DFT results

Task: estimate the PBE+D3(BJ) result for La4Al3GaO12 (R-3) (remark: doubtful: it includes the strain energy of another functional's geometry).
Answer: formation energy -3.27 eV atom⁻¹

Task: estimate the LAK result for In3AlGa2Zn3O12 (Cm) (remark: doubtful: it includes the strain energy of another functional's geometry).
Answer: formation energy -2.16 eV atom⁻¹

Q: What does SevenNet-l3i5 (machine-learned potential) give for a 2D form of copper monoselenide (CuSe) (P4/nmm) (thickness 1 layer) (remark: doubtful: it includes the strain energy of another functional's geometry)?
A: The formation energy is -0.08 eV atom⁻¹.

Q: What does PBE give for Hf2Ti3N5 (Immm) (remark: doubtful: it includes the strain energy of another functional's geometry)?
A: The formation energy is -1.89 eV atom⁻¹.

Q: What does LDA give for In8Al2P6SbAs3 (Pm)?
A: The formation energy is -0.22 eV atom⁻¹.

Task: estimate the MS2 result for α-tin monoselenide (remark: doubtful: it includes the strain energy of another functional's geometry).
Answer: formation energy -0.41 eV atom⁻¹
In experiments on SnSe (Pnma), the formation enthalpy is -21.7 kcal/mol (298 K, hot-zone calorimetry).

Q: What does PBE give for Ti4TaMo2Al9 (Pmmm) (remark: doubtful: it includes the strain energy of another functional's geometry)?
A: The formation energy is -0.30 eV atom⁻¹.

Task: estimate the LDA result for NaLi2TlTe3 (P4/mmm) (remark: doubtful: it includes the strain energy of another functional's geometry).
Answer: formation energy -0.47 eV atom⁻¹